Simulation summary

Formula; Space group; Case; Method; Remark; Result
Nb1 O5 Ta1; Pmc2₁, No. 26; N at the O position (N_O) (site 1 of 5), 5% N-doped; HSE06@PBE; -; "computed energy separation between the highest filled and lowest empty states 2.569 eV; net μ_spin per cell 1 μB; highest spin magnetic moment among all atomic sites 0.267 μB"
ordered CoGe₀.₂₅Si₀.₇₅; R3, No. 146; neutral Ge-on-Si antisite (Ge_Si), 32-site supercell; DFT (PBEsol); -; computed energy separation between the highest filled and lowest empty states 0.000 eV
Mo1 S3 Te1 W1; P3m1, No. 156; Bi at the W position (Bi_W) (next to 3 S and 3 Te), 1-in-6 replacement; vdW-DF-cx; -; computed energy separation between the highest filled and lowest empty states 0.000 eV
Cd3 S2 Te1; P3m1, No. 156; As at the Te position (As_Te), (0001) biaxial strain ε_∥ = -3% (ordered-cell indexing), 1 of 4 sublattice sites; DFT-LDA; doubtful: the moment doesn't fit the electron count, so bands are partly filled on this k-mesh; computed energy separation between the highest filled and lowest empty states 0.000 eV
ordered Sn₀.₁₂₅Si₀.₃₇₅Ge₀.₅; P4̄3m, No. 215; neutral Sn vacancy (V_Sn), 32-site supercell; DFT-LDA; -; computed energy separation between the highest filled and lowest empty states 0.000 eV
S1 Se1 Sn1; C2/m, No. 12; Nb at the Sn position (Nb_Sn) (next to 2 S and 4 Se), 25% Nb-doped; vdW-DF-C09; -; computed energy separation between the highest filled and lowest empty states 0.000 eV
Al1 Ga1 In2 N6 Sc2; Pmm2, No. 25; Cd at the In position (Cd_In) (site 2 of 2), 1-in-4 replacement; DFT (PBE); -; computed energy separation between the highest filled and lowest empty states 0.000 eV
ordered Ge₀.₅Si₂.₅N₄; Pm, No. 6; neutral N vacancy (V_N) (site 3 of 8), 28-site supercell; DFT (PBEsol); -; computed energy separation between the highest filled and lowest empty states 0.000 eV
Mg2 O3 Zn1; P6̄m2, No. 187; Cu at the Mg position (Cu_Mg) (site 2 of 3), 8.33% Cu-doped; DFT-LDA; -; computed energy separation between the highest filled and lowest empty states 0.000 eV
ordered W₀.₅Mo₀.₅Si₂; P2, No. 3; neutral Mo vacancy (V_Mo) (site 1 of 3), 36-site supercell; DFT (PBE); -; computed energy separation between the highest filled and lowest empty states 0.000 eV
ordered Ge₀.₆₂₅Si₀.₃₇₅; Cm, No. 8; P at the Si position (P_Si) (site 5 of 6), 8.33% P-doped; GFN1-xTB (tight binding); -; computed energy separation between the highest filled and lowest empty states 0.000 eV
Ag1 As1 Sr1; P6₃/mmc, No. 194; neutral interstitial F (Fᵢ), 24-site supercell; r2SCAN meta-GGA; -; computed energy separation between the highest filled and lowest empty states 0.000 eV
S4 Sn1 Zr1; P2/m, No. 10; Br at the S position (Br_S) (next to 2 Sn and 1 Zr), 1-in-16 replacement; DFT-LDA; -; computed energy separation between the highest filled and lowest empty states 0.000 eV
C1 Ge7 Si8; P1, No. 1; neutral Si vacancy (V_Si) (site 4 of 4), 32-site supercell; GFN1-xTB (tight binding); -; computed energy separation between the highest filled and lowest empty states 0.000 eV
Hf3 S5 Se1; P3m1, No. 156; Bi at the S position (Bi_S) (site 4 of 5), 20% Bi-doped; DFT (PBE); -; computed energy separation between the highest filled and lowest empty states 0.000 eV
Cd1 Cr2 Se4; I4₁/amd, No. 141; In at the Cd position (In_Cd), 1-in-4 replacement; DFT (PBEsol); doubtful: the moment doesn't fit the electron count, so bands are partly filled on this k-mesh; computed energy separation between the highest filled and lowest empty states 0.000 eV
Hg6SSe2Te3; P3m1; neutral Se vacancy (site 2 of 2), 36-atom cell; PBE0; -; computed energy separation between the highest filled and lowest empty states 0.000 eV
ordered InSb₀.₂₅As₀.₇₅; P4̄3m, No. 215; -; PBE+D3; -; computed energy separation between the highest filled and lowest empty states 0.000 eV
wurtzite-stannite Ag₂ZnSnS₄; -; Br at the S position (Br_S) (site 1 of 3), 1-in-16 replacement; DFT-LDA; -; computed energy separation between the highest filled and lowest empty states 0.000 eV
ordered Sn₀.₂₅Si₀.₂₅Ge₀.₅; Pmm2, No. 25; As at the Ge position (As_Ge) (site 4 of 6), 8.33% As-doped; r2SCAN meta-GGA; -; computed energy separation between the highest filled and lowest empty states 0.000 eV
hexagonal MoSi₂; -; -; r2SCAN meta-GGA; -; computed energy separation between the highest filled and lowest empty states 0.152 eV
Pb3Sn2S5; C2/m; -; AM05; -; computed energy separation between the highest filled and lowest empty states 0.000 eV
Al2 As5 Ga2 In1; Imm2, No. 44; neutral In-on-As antisite (In_As) (next to 2 Ga and 2 In), 30-site supercell; DFT-LDA; -; computed energy separation between the highest filled and lowest empty states 0.000 eV
Bi1 Sb1 Se4 Sn1; R3m, No. 160; neutral Sn vacancy (V_Sn), 28-site supercell; DFT-LDA; -; computed energy separation between the highest filled and lowest empty states 0.000 eV